barium hafnium oxide Ba$_{6}$HfO$_{8}$ (space group Fm$\bar{3}$m) by HSE06 hybrid DFT -> computed energy band gap 3.8 eV
cobalt manganese chromium selenide CoMnCr$_{4}$Se$_{8}$ (space group F$\bar{4}$3m) by HSE06 hybrid DFT (remark: not the ground state) -> computed energy band gap 1.2 eV